First-principles data

Crystal & Space group & System & measured & Theory & Remark & Result \\
\hline
Hf$_{4}$MgNi$_{6}$Ti & Imm2 & +1% (001) biaxial strain & - & DFT (PBEsol) & - & density of states N(E) averaged over approximately E$_{F}$ ± 0.4 eV 0.793 states/eV per atom; strain energy per atom 1.697 meV per atom; average in-plane normal stress (+ tensile, − compressive) 1.926 GPa \\
Cu$_{3}$Mg$_{2}$S$_{6}$Zn & P2/m & - & - & r2SCAN+D3(BJ) & - & density of states N(E) averaged over approximately E$_{F}$ ± 0.4 eV 0.343 states/eV per atom \\
TaNb2W5 & Fmmm & - & - & DFT (PBEsol) & - & density of states N(E) averaged over approximately E$_{F}$ ± 0.4 eV 0.517 states/eV per atom \\
Ga3B5N6Sb2 & Pm & on the lattice of Al3B5N6Sb2 & - & optPBE-vdW & doubtful: a control may not isolate what it is meant to, or may not be quite as described & density of states N(E) averaged over approximately E$_{F}$ ± 0.4 eV 0.133 states/eV per atom \\
Y3Sc3AsS5 & Cm & - & - & DFT (PBEsol) & - & density of states N(E) averaged over approximately E$_{F}$ ± 0.4 eV 0.441 states/eV per atom \\
Ag$_{2}$CuSn$_{9}$ & C2/m & - & - & WC & - & density of states N(E) averaged over approximately E$_{F}$ ± 0.4 eV 0.449 states/eV per atom \\
S$_{7}$TeW$_{3}$Zr & P3m1 & at a pressure of 2 GPa & - & HSE06+D3(BJ) & doubtful: the average over energy may be far from the value at the Fermi level itself, and can even change the other way & density of states N(E) averaged over approximately E$_{F}$ ± 0.4 eV 0.107 states/eV per atom \\
Cu$_{4}$HfSi$_{4}$Ti$_{2}$ & Imm2 & - & - & r2SCAN meta-GGA & - & density of states N(E) averaged over approximately E$_{F}$ ± 0.4 eV 0.485 states/eV per atom \\
AlC$_{4}$HfTa$_{2}$ & P1 & P1-type order, 50% pairs of dissimilar atoms & - & rMS-RPBEl & - & density of states N(E) averaged over approximately E$_{F}$ ± 0.4 eV 0.180 states/eV per atom \\
SSe$_{3}$TaW & P-3m1 & - & - & HSE06+D3(BJ) & - & density of states N(E) averaged over approximately E$_{F}$ ± 0.4 eV 0.271 states/eV per atom; polycrystalline shear modulus in the Voigt-Reuss-Hill approximation 43.48 GPa; Young's modulus E in the Hill approximation 107.7 GPa; elastic constant C$_{11}$ 211.1 GPa; elastic constant C$_{12}$ 61.40 GPa; elastic constant C$_{13}$ 12.18 GPa \\
ordered Al$_{4.5}$In$_{1.5}$N & P-3m1 & - & - & HISS & - & density of states N(E) averaged over approximately E$_{F}$ ± 0.4 eV 0.282 states/eV per atom \\
NbSe$_{5}$Te$_{3}$W$_{3}$ & P3m1 & under uniaxial strain of +3% in the [0001] direction & - & r2SCAN+SOC & - & density of states N(E) averaged over approximately E$_{F}$ ± 0.4 eV 0.263 states/eV per atom \\
monoclinic purple tungsten oxide & - & -0.75% (001) biaxial strain & - & optB86b-vdW & - & density of states N(E) averaged over approximately E$_{F}$ ± 0.4 eV 0.188 states/eV per atom \\
Co$_{8}$Cu$_{4}$SiSn$_{3}$ & R-3m & at a pressure of 4 GPa & - & vdW-DF2 & doubtful: the average over energy may be far from the value at the Fermi level itself, and can even change the other way & density of states N(E) averaged over approximately E$_{F}$ ± 0.4 eV 0.960 states/eV per atom \\
Ga$_{3}$Ta$_{5}$ & I4/mcm & - & - & SG4 & - & density of states N(E) averaged over approximately E$_{F}$ ± 0.4 eV 0.590 states/eV per atom \\
In4CuO7 & C2/m & - & - & LDA+U & - & density of states N(E) averaged over approximately E$_{F}$ ± 0.4 eV 0.081 states/eV per atom \\
Cr2MoCu12 & I4/m & - & - & MVS & - & density of states N(E) averaged over approximately E$_{F}$ ± 0.4 eV 0.492 states/eV per atom; spin polarization near the Fermi level 40.28 %; largest on-site spin moment 3.587 μB \\
AlSnV$_{6}$ & P-3 & - & - & MS-PBEl & - & density of states N(E) averaged over approximately E$_{F}$ ± 0.4 eV 1.247 states/eV per atom \\
Nb2SSeTe2 & P3m1 & - & - & HSE06 hybrid DFT & - & density of states N(E) averaged over approximately E$_{F}$ ± 0.4 eV 0.647 states/eV per atom \\
RuSi$_{2}$ & Immm & - & - & r2SCAN meta-GGA & - & density of states N(E) averaged over approximately E$_{F}$ ± 0.4 eV 0.199 states/eV per atom \\
Sc7Ge2Te2 & Imm2 & -0.75% uniaxial strain along [001] & - & DFT (PBEsol) & - & density of states N(E) averaged over approximately E$_{F}$ ± 0.4 eV 1.031 states/eV per atom; strain energy per atom 0.478 meV per atom; uniaxial stress (tension positive) -0.699 GPa \\
Al$_{5}$Bi$_{3}$Ga$_{2}$P$_{4}$ & R3m & - & - & r2SCAN meta-GGA & - & density of states N(E) averaged over approximately E$_{F}$ ± 0.4 eV 0.082 states/eV per atom; polycrystalline shear modulus in the Voigt-Reuss-Hill approximation 35.13 GPa; Young's modulus E in the Hill approximation 88.81 GPa; elastic constant C$_{11}$ 114.0 GPa; elastic constant C$_{12}$ 40.07 GPa; elastic constant C$_{13}$ 30.79 GPa \\
dititanium trioxide (Ti$_{2}$O$_{3}$) & Ia-3 & using the Mn$_{2}$O$_{3}$ cell parameters & - & DFT-LDA & - & density of states N(E) averaged over approximately E$_{F}$ ± 0.4 eV 0.832 states/eV per atom; spin polarization near the Fermi level 3.75 %; largest on-site spin moment 0.362 μB \\
Cu3Au-type Pd$_{3}$Pu & - & - & ordered moment 0.8 μB (for Pu) & HSE06 hybrid DFT & not the ground state & density of states N(E) averaged over approximately E$_{F}$ ± 0.4 eV 0.854 states/eV per atom; largest on-site spin moment 4.442 μB \\
4Hb-tantalum disulphide & P6$_{3}$/mmc & - & - & DFT-LDA & - & density of states N(E) averaged over approximately E$_{F}$ ± 0.4 eV 0.526 states/eV per atom \\
Hf$_{3}$PtS$_{4}$Te$_{4}$ & P2/m & (100) plane strained biaxially by +3%, remaining dimensions unchanged & - & rev-vdW-DF2 & - & density of states N(E) averaged over approximately E$_{F}$ ± 0.4 eV 0.298 states/eV per atom; strain energy per atom 15.02 meV per atom; average in-plane normal stress (+ tensile, − compressive) 3.000 GPa \\
C$_{8}$Ge$_{7}$Nb & P3m1 & - & - & OFR2 & doubtful: the average over energy may be far from the value at the Fermi level itself, and can even change the other way & density of states N(E) averaged over approximately E$_{F}$ ± 0.4 eV 0.125 states/eV per atom \\
IrSiTi & Pnma & under uniaxial strain of +0.5% in the [001] direction & - & DFT (PBEsol) & - & density of states N(E) averaged over approximately E$_{F}$ ± 0.4 eV 0.645 states/eV per atom; strain energy per atom 0.330 meV per atom; uniaxial stress (tension positive) 1.530 GPa \\
Ni$_{12}$Si$_{7}$Ta$_{2}$ & P-3 & - & - & HSEsol & - & density of states N(E) averaged over approximately E$_{F}$ ± 0.4 eV 0.423 states/eV per atom \\
GaInCu4Zr10 & Cmmm & external pressure of 5 GPa & - & r2SCAN meta-GGA & - & density of states N(E) averaged over approximately E$_{F}$ ± 0.4 eV 0.786 states/eV per atom \\
Fe$_{3}$Ir$_{4}$Si & I4/mmm & - & - & HSE06 hybrid DFT & - & density of states N(E) averaged over approximately E$_{F}$ ± 0.4 eV 0.266 states/eV per atom; largest on-site spin moment 3.698 μB \\
BaTiRuO6 & P-31c & - & - & r2SCAN meta-GGA & - & density of states N(E) averaged over approximately E$_{F}$ ± 0.4 eV 0.295 states/eV per atom; spin polarization near the Fermi level 99.24 %; largest on-site spin moment 1.452 μB; E − E(P312 ordering) 0.057 meV per atom \\